{"compound": "YNiGa2", "space_group": "No. 63", "system": "(021) surface, NSP calculation", "method": "r²SCAN", "surface energy [J/m2]": 1.4}
{"compound": "Sr2NiNbO6", "space_group": "No. 87", "method": "r²SCAN", "remark": "the magnetic order is undecided", "largest atomic moment [μB]": 0.92, "magnetisation [T]": 0.00, "size of the spin polarisation at Fermi level [%]": 0.00, "lead of parallel spins over the best other order [meV per magnetic atom]": -1}
{"compound": "SrY2Se4", "space_group": "No. 62", "method": "HSE06", "formation energy [eV/atom]": -2.2}
{"compound": "ScCrGe2", "space_group": "No. 55", "method": "r2SCAN+rVV10", "bulk modulus [GPa]": 99}